DFT results

According to DFT (PBEsol), Ag2F3 (P4/mmm) has an average DOS within approximately ±0.2 eV of the Fermi level of 0.409 states/eV per atom and an energy per atom referenced to the R-3c structure of 52.57 meV atom⁻¹.
According to DFT (LDA), tetragonal AgPt4CoRu2 (P4/mmm) has an average DOS within approximately ±0.2 eV of the Fermi level of 1.384 states/eV per atom, a spin polarization near the Fermi level of -4.43 % and a maximum spin magnetic moment on a single atom of 1.788 μ_B.
According to r2SCAN+rVV10, tetragonal Pd8MoV (P4/m) has an average DOS within approximately ±0.2 eV of the Fermi level of 0.818 states/eV per atom.
At the DFT (LDA) level, tetragonal Mg2SrBaSi2 (P4mm) (uniaxial strain ∥ [100]: -3.6%) shows an average DOS within approximately ±0.2 eV of the Fermi level of 0.116 states/eV per atom, a strain-induced change in total energy of 8.845 meV atom⁻¹ and a longitudinal stress in uniaxial tension (+) or compression (−) of -3.073 GPa.
According to PBEsol+SOC, hexagonal TiC (P-6m2) (lattice fixed to that of WC) has an average DOS within approximately ±0.2 eV of the Fermi level of 0.223 states/eV per atom.
According to r2SCAN+SOC, Zr2GaB (R-3m) (+0.5% biaxial strain in the (11-20) plane) has an average DOS within approximately ±0.2 eV of the Fermi level of 0.441 states/eV per atom, an average band velocity magnitude at E_F of 4.904 10⁵ m/s, a strain-induced change in total energy of 0.605 meV atom⁻¹ and a mean in-plane stress (negative in compression) of 1.068 GPa.
At the hybrid DFT (HSE06) level, Fe3GaTl2 (P4/mmm) (remark: doubtful) shows an average DOS within approximately ±0.2 eV of the Fermi level of 0.378 states/eV per atom and a spin polarization near the Fermi level of -37.29 %.
At the hybrid DFT (HSE06) level, Ni5Pd (P4/mmm) (no spin) shows an average DOS within approximately ±0.2 eV of the Fermi level of 1.190 states/eV per atom.
At the DFT (PBEsol) level, orthorhombic Sn2Cu5In (Pmm2) shows an average DOS within approximately ±0.2 eV of the Fermi level of 0.294 states/eV per atom.
According to DFT (PBEsol), orthorhombic Mn4NbSc3 (Pmmm) has an average DOS within approximately ±0.2 eV of the Fermi level of 1.271 states/eV per atom, a spin polarization near the Fermi level of -75.80 % and a maximum spin magnetic moment on a single atom of 1.818 μ_B.
At the hybrid DFT (HSE06) level, cubic SnTa (F-43m) shows an average DOS within approximately ±0.2 eV of the Fermi level of 0.598 states/eV per atom and an average band velocity magnitude at E_F of 4.936 10⁵ m/s.
At the DFT (PBEsol) level, Pd6BiAs (R-3m) shows an average DOS within approximately ±0.2 eV of the Fermi level of 0.604 states/eV per atom.
According to DFT (PBEsol), rhombohedral CuTcF6 (R-3) ((0001) biaxial strain, ε_∥ = +1.5%, ε_⊥ = 0) (remark: doubtful: the average over energy may be far from the value at the Fermi level itself, and can even change the other way) has an average DOS within approximately ±0.2 eV of the Fermi level of 1.564 states/eV per atom.
At the DFT (PBEsol) level, tetragonal ZnIr3Cr2 (P4/mmm) shows an average DOS within approximately ±0.2 eV of the Fermi level of 0.783 states/eV per atom.
According to DFT (PBEsol), PdIn (Cmcm) has an average DOS within approximately ±0.2 eV of the Fermi level of 0.344 states/eV per atom, a G_VRH of 17.17 GPa, an aggregate Young's modulus Y (VRH) of 48.89 GPa, a ν_VRH of 0.424, a longitudinal wave speed c_L in a polycrystal of 3.747 km/s and a S-wave velocity of the polycrystalline material of 1.362 km/s.
At the hybrid DFT (HSE06) level, cubic TlSc3O (Pm-3m) shows an average DOS within approximately ±0.2 eV of the Fermi level of 0.460 states/eV per atom.